{"formula": "hydroxylated hexagonal La2O3(0001) surface with 10.0 OH/nm²", "case": "reaction O-Zr(C5H5)(NMe2)2* + H2O → O-Zr(C5H5)(NMe2)(OH)* + HNMe2 (co-reactant's ligand exchange; following O-H* + ZrCp(NMe2)3 → O-Zr(C5H5)(NMe2)2* + HNMe2; the grafted Zr is bonded to one O and one OH of the surface), in-plane supercell area 1.20 nm²", "xc": "r²SCAN+rVV10", "remark": "this method missed its lab check on barriers; the barrier may be largely the molecule's release from another site", "activation energy with respect to the adsorbed reactant [eV]": 0.43, "transition-state energy relative to the separated reactants [eV]": -0.45, "reverse barrier from the adsorbed products [eV]": 0.68}
{"formula": "missing O atom near the interface of amorphous ZrO2 with amorphous Al2O3", "case": "at a depth of 1.9 Å in amorphous Al2O3 from interface 1, 3-fold coordinated by Al", "xc": "r²SCAN", "remark": "one site in one model; includes a wider rearrangement of the stack; not converged with the cell's size; a lower structure may be missing; the same calculation in HSE06 missed its lab check", "effective correlation energy U_eff at charge state +1 [eV]": -2.56}
{"formula": "amorphous multicomponent oxide with In, Ga and Zn cations in a mole ratio of 4:2:3", "case": "O atom (bonded to 1 In, 1 Ga and 1 Zn; 2.76 Å from the defect) at an O vacancy holding two H (charge 0; as two H on metals; the missing O was bonded to 1 In, 1 Ga and 2 Zn; nearest metals Ga at 1.6 Å, Zn at 1.9 Å, In at 2.5 Å, Zn at 2.7 Å and Zn at 3.4 Å)", "xc": "HSE06 on r²SCAN geometries", "remark": "such values missed their lab check; a learned potential made the glass", "¹⁷O C_Q [MHz]": 6.44}
{"formula": "InN (P63mc) with Ge on 6.25% of the In sites (2.0×10²¹ cm⁻³)", "case": "periodic array of neutral dopants, at the undoped r2SCAN lattice, no spin-orbit coupling", "xc": "HSE06 on r²SCAN geometries", "remark": "this method missed its lab check", "Burstein–Moss shift ΔEBM (undoped host, rigid bands, same electron concentration) [eV]": 2.386, "rigid-band conductivity effective mass of the pure host at the same free-electron density [mₑ]": 0.522, "unscreened ħω_p (undoped host, rigid bands, same electron concentration) [eV]": 2.30}